DFT results

B3 beryllium selenide | DFT (PBEsol) | Voigt–Reuss–Hill shear modulus 53.68 GPa | Hill-averaged Young's modulus 131.4 GPa | elastic modulus C11 130.9 GPa | elastic modulus C12 53.74 GPa | elastic modulus C44 66.95 GPa | ν (Hill average) 0.224
AgMnSe2(11-20) [P-3m1], slab thickness = 5.6 Å | r2SCAN meta-GGA | mean nearest-neighbour distance 2.500 Å | height difference between the highest and lowest nuclei in the film 4.124 Å | separation of the closest pair of atoms 2.433 Å